compound, symmetry, theory, result
NbSe8V3, Imm2, rVV10, D_calc 5.609 g/cm^3; average nearest-neighbor distance ⟨dNN⟩ 2.548 angstrom; lattice constant a 3.419 angstrom; unit-cell edge length b 25.68 angstrom; lattice parameter c 5.918 angstrom; average distance from Nb to its 6 nearest neighbors 2.611 angstrom
Fe4GaGePd2Pt2Si2, I4mm, PBEsol, E_f -0.4 eV per atom